Computed values

r2SCAN run on BAs (space group No. 216), compressed along the [100] axis, cell otherwise free to relax finished: volume change (at 12% compressive strain) = -5.9 %, volume change (at 14% compressive strain) = -6.6 %, volume change (at 16% compressive strain) = -7.2 %, volume change (at 18% compressive strain) = -7.8 %, volume change (at 20% compressive strain) = -8.4 %, volume change (at 22% compressive strain) = -8.9 %
r2SCAN ΔSCF on r2SCAN+rVV10 geometries run on adsorbate-free Cu(111), O atom (bonded to C; O-C 1.14 Å) of intact adsorbed Ni(CO)4, 1.14 nm⁻² coverage (remark: not checked against measurements; a charge-transfer final state, so the main line may lie higher) finished: core-level O 1s binding-energy shift (relative to O bonded to C in gaseous Ni(CO)4, after adding the adsorbate-free surface's work function) = -1.93 eV, final-state (screening) part of the O 1s shift (relative to O bonded to C in gaseous Ni(CO)4, after adding the adsorbate-free surface's work function) = -2.50 eV
r2SCAN run on amorphous In-Zn oxide (In:Zn = 1:1), O atom (bonded to 4 Zn; 3.97 Å from the defect) at an O vacancy with one H 2.3 Å away (charge -1; as H on metal; the missing O was bonded to 1 In and 3 Zn; the metals nearest to the vacant site are In at 1.5 Å, Zn at 1.7 Å, Zn at 1.9 Å, Zn at 2.4 Å and Zn at 3.4 Å) (remark: such values missed their lab check; a learned potential made the glass; it may ionize in a larger cell; metals trap two of the electrons, and in HSE06 such forms are almost never as stable as charge +1) finished: quadrupole coupling C_Q of ¹⁷O = 2.09 MHz, field-gradient asymmetry η = 0.11
HSE06 run on V_O near the SiO2/Ge(001) interface, layer: amorphous SiO2, distance from interface 2: 5.3 Å, bonded atoms: 2 Si (remark: one site in one model) finished: net spin moment (charge state +2) = 0.00 μB, shortest distance across the vacancy, Si-Si (charge state +2) = 3.95 Å
RPBE//rev-vdW-DF2 run on reaction Ni(iPr-dad)2(g) + Al(CH3)3(g) → NiAl(s) + 4 CH3CH(CH3)NCH2(g) + 2/3 CH3CCH(g) + 1/2 C2H4(g) + 1/6 H2(g), iPr-dad: 1,4-diisopropyl-1,4-diazabutadiene (remark: this method missed its lab check, putting depositions too far uphill) finished: electronic reaction energy = 0.63 eV, reaction free energy with each gas at 1 bar (200 °C) = -2.23 eV, reaction free energy with each gas at 1 bar (300 °C) = -2.78 eV, reaction free energy with each gas at 1 bar (400 °C) = -3.32 eV
r2SCAN run on amorphous Ga-Zn oxide (Ga:Zn = 1:2), O atom (bonded to 3 Ga; 3.54 Å from the defect) at interstitial H (charge +1; as a hydroxyl; nearest metals Zn at 2.5 Å, Ga at 2.5 Å, Zn at 2.6 Å, Zn at 2.9 Å and Zn at 3.1 Å) (remark: such values missed their lab check; a learned potential made the glass) finished: quadrupole coupling C_Q of ¹⁷O = 5.67 MHz, field-gradient asymmetry η = 0.42
transition-state theory with Eckart tunneling on PW6B95-D3(BJ)//ωB97X-D3(BJ) run on bimolecular metathesis of gaseous SiH(CH3)2(N(CH3)2) and Al(CH3)3 to gaseous Si(CH3)3(N(CH3)2) and AlH(CH3)2 (remark: not checked against measurements) finished: log10 of the rate constant in cm³ molecule⁻¹ s⁻¹ (100 °C, high-pressure limit) = -26.3, log10 of the rate constant in cm³ molecule⁻¹ s⁻¹ (200 °C, high-pressure limit) = -24.4, log10 of the rate constant in cm³ molecule⁻¹ s⁻¹ (300 °C, high-pressure limit) = -23.1, log10 of the rate constant in cm³ molecule⁻¹ s⁻¹ (400 °C, high-pressure limit) = -22.1
HSE06 run on C interstitial near the 4H-SiC(11-20)/nitrided SiO2 interface, in SiO2 (amorphous), d = 5.3 Å from interface 2, bonded neighbours 1 O + 1 Si and 1 O + 2 Si in charge states +2 and -1, respectively (remark: one site in one model) finished: net spin moment (charge state +2) = 0.00 μB, length of the C atom's shortest bond, to O (charge state +2) = 1.109 Å, intrinsic atomic orbital (IAO) charge of the C atom (charge state +2) = 0.35 e
PBE0-D3(BJ)/SMD//B3LYP-D4 with no outer waters run on aqueous conversion of [Mn(C6H4O2)2(H2O)]²⁻ (distorted trigonal bipyramidal, sextet, ligand bound by 4 phenolic O) to [Mn(C6H4O2)2]²⁻ (tetrahedral, sextet, ligand bound by 4 phenolic O), balanced by liquid water; ligand, in any protonation state: catecholate (remark: not checked against measurements) finished: standard Gibbs energy change at 25 °C = -7.7 kJ/mol
r2SCAN-D4//ωB97X-D3(BJ) run on gaseous W(CO)5(py), name: pentacarbonyl(pyridine)tungsten (remark: not checked against measurements) finished: vertical ionization energy = 7.51 eV, adiabatic ionization energy = 7.44 eV, vertical electron affinity = 0.82 eV, adiabatic electron affinity = 1.07 eV, anion vertical detachment energy = 1.10 eV
PBEsol run on Q³ α-cristobalite SiO2(101) surface (4.9 SiOH nm⁻²), band of the antisymmetric C-H stretch of CH3 bonded to Si (6 modes per cell) at the reacting site before the step O-SiMe3* + SiH2(NEt2)2 → O-SiH2(NEt2)* + SiMe3(NEt2) (earlier: SiMe3(NMe2) binds at O-H and loses NMe2 as HNMe2), 1.6 nm² surface cell finished: mean length of the stretching bonds = 1.104 Å
HISS run on titanium substituting for aluminum together with added hydrogen near the amorphous Al2O3/amorphous InGaZnO4 interface, within non-crystalline Al2O3, 1.3 Å from interface no. 1 (remark: one site in one model; shallow levels aren't counted; the passivant doesn't stay bonded at the defect; its depth differs with its charge) finished: stable charge with the Fermi level at the VBM of amorphous InGaZnO4 = 2 e, stable charge with the Fermi level at the CBM of amorphous InGaZnO4 = 1 e
r2SCAN+rVV10//rev-vdW-DF2 run on CH2CCH(a) → CH2C(a) + CH(a), RuAl(110), Al/Ru termination (remark: not checked against measurements; the slab's lower magnetic state isn't used) finished: reaction energy (each species adsorbed separately) = -0.57 eV
r2SCAN+rVV10 run on P42/nmc tetragonal Hf0.25Zr0.75O2, Sr on 6.25% of cation sites, compensating O vacancies on 3.12% of O sites, zero external stress, random alloy modelled by one Zr23Hf7Sr2O62 SQS (remark: the tetragonal cell is distorted, and is tetragonal only on average; nearer to cubic than to tetragonal) finished: density = 6.914 g/cm³, effective polar phonon frequency = 253 cm-1
r2SCAN+rVV10 on rev-vdW-DF2 geometries run on bare Ti(0001), ordered monolayer of the phosphonic acid C12H27O3P (R-PO(OH)2 → RPO3H* + ½ H2, R = dodecyl), 4.49 molecules per nm², 1 per cell (remark: this kind of calculation missed its lab check; r2SCAN+rVV10's magnetism here may be an artefact; such changes were mostly too negative; without spin, though the layer may be magnetic) finished: change in work function on coating = -2.40 eV
LAK on r2SCAN geometries run on amorphous In-Ga-Zn-O (In:Ga:Zn = 1:3:2), O atom (bonded to 2 Ga and 1 Zn; 2.91 Å from the defect) at interstitial H (charge +1; as a hydroxyl; nearest metals Ga at 2.4 Å, Zn at 2.6 Å, In at 3.0 Å, Ga at 3.1 Å and Zn at 3.3 Å) (remark: such values missed their lab check; a learned potential made the glass) finished: quadrupole coupling C_Q of ¹⁷O = 4.76 MHz